First-principles data

Calculations on CeIr$_{3}$B$_{2}$ in P6/mmm, No. 191 with r2SCAN yield a bulk elastic modulus of 259 GPa. With r2SCAN, we obtain for LiCr$_{2}$Be$_{3}$ in P6$_{3}$/mmc, No. 194 a bulk elastic modulus of 85 GPa. Calculations on Cs$_{2}$Nb$_{2}$O$_{3}$N$_{2}$ in C2/m, No. 12 with r2SCAN yield a bulk elastic modulus of 59 GPa. With PBE, we obtain for HfCo2Be3 in P6/mmm a bulk elastic modulus of 163 GPa. Calculations on TiFeBN in Cmcm, No. 63 with r2SCAN yield a bulk elastic modulus of 281 GPa. When MgS (Fm-3m) is measured, the bulk modulus is 78.9 GPa. Calculations on MgS in P6$_{3}$/mmc, No. 194 with r2SCAN yield a bulk elastic modulus of 64 GPa. Calculations on Al$_{3}$B$_{5}$C in P$\bar{6}$2m, No. 189 with PBE yield a bulk elastic modulus of 166 GPa. Calculations on EuMn$_{2}$Ge$_{2}$ in I4/mmm, No. 139 with r2SCAN yield a bulk elastic modulus of 67 GPa. With r2SCAN, we obtain for LaAu$_{2}$Al$_{2}$ in P4/nmm, No. 129 a bulk elastic modulus of 103 GPa. Calculations on ZrCo$_{3}$BeB in P6/mmm, No. 191 with r2SCAN yield a bulk elastic modulus of 186 GPa. With PBE, we obtain for CePdIn in P$\bar{6}$2m, No. 189 a bulk elastic modulus of 79 GPa. With r2SCAN, we obtain for Hf4CoNi in I422 (no spin) a bulk elastic modulus of 134 GPa.